First-principles data

Formula; Space group; System; Method; Substitution energy E_sub [eV]
InGaAl2O6; R-3, #148; tin-for-indium substitution, 1 in 4; MACE-MPA-0 (machine-learned potential); 0.15